crystal & system & functional & remark & harmonic vibrational frequency [1/cm] & ν̃_harm with H replaced by ²H [1/cm] \\
\hline
bare iridium (111) substrate & band of the skeletal bend at N bonded to two C, Ir and Ti (mixed with the symmetric Ti-N stretch of N bonded to two C, Ir and Ti; rock of CH3 bonded to N; the higher in wavenumber of 2 such; one mode per cell) at the reacting site after the step Ti(NMe2)4 → Ti(NMe2)3* + NMe2*, 1.0 nm² cell & r2SCAN+rVV10 & such values missed their lab check in r2SCAN+rVV10; the product may have lower forms & 534 & 468 \\